Calculated properties

According to r²SCAN+rVV10, the (310) surface of CdIn2S4 (Fd-3m) has a surface energy of 0.7 J/m2.